When polar orthorhombic HfO$_2$ (space group Pca2_1) with 6.25% of the cations replaced by Lu and 6.25% by Ta (stress-free, one quasi-random Hf28Lu2Ta2O64 cell) is calculated with r2SCAN+rVV10, the average Born effective charge of Lu is 3.90 e, the average Born effective charge of Hf is 5.22 e, the average Born effective charge of Ta is 6.19 e and the average Born effective charge of O is -2.60 e.
When polar o-ZrO$_2$ with 6.25% of the cations replaced by Lu and 1.56% of the O sites left vacant as compensation ((001) film at -2% biaxial strain, one quasi-random Zr30Lu2O63 cell) is calculated with r2SCAN+rVV10, the average Born effective charge of Lu is 3.88 e, the average Born effective charge of Zr is 5.35 e and the average Born effective charge of O is -2.67 e.
When monoclinic P21/c Hf$_{0.5}$Zr$_{0.5}$O$_2$ with 6.25% cation-site Lu doping and 1.56% of O sites vacant for charge compensation (clamped to the polar phase's (001) plane at 0% biaxial strain, in its own lowest orientation, one quasi-random Hf15Zr15Lu2O63 cell) is calculated with r2SCAN+rVV10, the average Born effective charge of Lu is 3.78 e, the average Born effective charge of Hf is 5.14 e, the average Born effective charge of Zr is 5.23 e and the average Born effective charge of O is -2.59 e.
We ran r2SCAN+rVV10 on tetragonal HfO$_2$:Lu,Nb (P42/nmc, 6.25% Lu and 6.25% Nb relative to all cations) (stress-free, one quasi-random Hf28Lu2Nb2O64 cell) (remark: the tetragonal cell is distorted, and is tetragonal only on average; the cell is held, and may deform if free) and found that its average Born effective charge of Lu is 3.95 e, its average Born effective charge of Hf is 5.29 e, its average Born effective charge of Nb is 6.01 e and its average Born effective charge of O is -2.62 e.